First-principles data

Crystal  Space group  System  experiment  Theory  Remark  Result
PdSe  P6_3/mmc  -  -  LDA (VWN)  -  DOS near E_F (about ±0.2 eV) 0.482 states/eV per atom
SnSeTe  -  sheet  -  DFT-LDA  -  DOS near E_F (about ±0.2 eV) 0.334 states/eV per atom
Ni2Te  Cmcm  -  -  r²SCAN  -  DOS near E_F (about ±0.2 eV) 1.061 states/eV per atom
Mg2Ni3Si Laves phase  -  -3% uniaxial strain along [0001]  -  TM  -  DOS near E_F (about ±0.2 eV) 0.360 states/eV per atom; strain energy 9.483 meV per atom; longitudinal stress in uniaxial tension (+) or compression (−) -7.839 GPa
MgRhSi2  P21/m  -  -  GGA-PBEsol  -  DOS near E_F (about ±0.2 eV) 0.331 states/eV per atom; modulus of rigidity (Hill average) 34.29 GPa; Young's modulus (Voigt–Reuss–Hill average) 93.48 GPa; Poisson's ratio (Hill) 0.363; longitudinal sound speed in the polycrystalline material 5.760 km s⁻¹; polycrystalline transverse sound velocity 2.672 km s⁻¹
Ge3SSe3Te2  P3m1  -  -  TM  -  DOS near E_F (about ±0.2 eV) 0.456 states/eV per atom
W2Ta3Ni  P4/mmm  -  -  HSE  -  DOS near E_F (about ±0.2 eV) 0.668 states/eV per atom; modulus of rigidity (Hill average) 87.17 GPa; Young's modulus (Voigt–Reuss–Hill average) 233.5 GPa; Poisson's ratio (Hill) 0.340; longitudinal sound speed in the polycrystalline material 4.622 km s⁻¹; polycrystalline transverse sound velocity 2.278 km s⁻¹
TaPdTe4  Cm  +1% biaxial strain in the (100) plane  -  r²SCAN+rVV10  -  DOS near E_F (about ±0.2 eV) 0.529 states/eV per atom; strain energy 1.503 meV per atom; mean in-plane stress (negative in compression) 0.929 GPa
SrMgPd2Cd  I-4m2  -  -  HSE  -  DOS near E_F (about ±0.2 eV) 0.322 states/eV per atom
Hf4Ru3Zn  P4/mmm  -  -  mBEEF  -  DOS near E_F (about ±0.2 eV) 0.232 states/eV per atom
PtTe2  P2_1/c  -  -  vdW-DF3-opt2  -  DOS near E_F (about ±0.2 eV) 0.432 states/eV per atom
Ta2Cr3C2N3  P3m1  -1.5% biaxial strain in the (0001) plane  -  GGA-PBEsol  -  DOS near E_F (about ±0.2 eV) 0.229 states/eV per atom; strain energy 9.975 meV per atom; mean in-plane stress (negative in compression) -11.68 GPa
MgTaRuCu  F-43m  -  -  DFT-LDA  -  DOS near E_F (about ±0.2 eV) 0.655 states/eV per atom; ⟨v_F⟩ 3.948 10⁵ m/s
CaYCo2Al  Imm2  -  -  HSE  doubtful: it relaxed to a cell whose proportions differ from the given one's by over 8%  DOS near E_F (about ±0.2 eV) 0.470 states/eV per atom; modulus of rigidity (Hill average) 32.50 GPa; Young's modulus (Voigt–Reuss–Hill average) 85.78 GPa; Poisson's ratio (Hill) 0.320; longitudinal sound speed in the polycrystalline material 4.997 km s⁻¹; polycrystalline transverse sound velocity 2.573 km s⁻¹
Mn3Si  Pm-3n  on the lattice of Mo3Si  unstrained Mn3Si (Heusler type, Fm-3m): ordered moment 0.2 μB (for Mn, Mn II site, approximate)  OFR2  -  DOS near E_F (about ±0.2 eV) 0.944 states/eV per atom; spin polarisation near the Fermi level -36.75 %; largest local magnetic moment (spin contribution) 3.350 μ_B
Nb2AlN  P63/mmc  -  -  GGA-PBEsol  -  DOS near E_F (about ±0.2 eV) 0.287 states/eV per atom
YPb2  Cmcm  -  -  GGA-PBEsol  -  DOS near E_F (about ±0.2 eV) 0.520 states/eV per atom
MoWSb3  Cm  at 2 GPa  -  SCAN  -  DOS near E_F (about ±0.2 eV) 0.393 states/eV per atom
Cu2ZnSnSTe3  Cm  -  -  PBEsol+D3(BJ)  -  DOS near E_F (about ±0.2 eV) 0.104 states/eV per atom
Sb3S4  R-3m  -  -  DFT-LDA  -  DOS near E_F (about ±0.2 eV) 0.370 states/eV per atom
Sc2MnCuSi4  Amm2  -  -  r²SCAN  -  DOS near E_F (about ±0.2 eV) 0.455 states/eV per atom
Ir3Al  I4/mcm  +1% biaxial strain in the (001) plane  -  SG4  -  DOS near E_F (about ±0.2 eV) 0.803 states/eV per atom; strain energy 3.721 meV per atom; mean in-plane stress (negative in compression) 4.072 GPa
B1 ZnTe  -  -  -  HSE  -  DOS near E_F (about ±0.2 eV) 0.358 states/eV per atom; ⟨v_F⟩ 6.825 10⁵ m/s
Mg3Lu4Al  P4/mmm  +2.4% biaxial strain in the (001) plane  -  r²SCAN+D3(BJ)+SOC  -  DOS near E_F (about ±0.2 eV) 0.740 states/eV per atom; strain energy 5.803 meV per atom; mean in-plane stress (negative in compression) 1.655 GPa